Calculated properties

crystal; theory; Y-N internuclear distance to the outgoing ligand in the undissociated reactant [Å]; total WMBO to the leaving ligand; relaxed force constant of the breaking bond [N/m]; net Bader charge on the leaving group in the reactant [e]; ΔE_elec for dissociation into unrelaxed fragments [kJ/mol]
gas-phase reaction Y(NHtBu)3 → Y(NHtBu)2 + NHtBu; PBE0-D3(BJ); 2.157; 0.94; 215; -0.70; 382
gas-phase reaction YCp2(NHMe) → YCp2 + NHMe; PBE0-D3(BJ); 2.149; 0.98; 227; -0.67; 384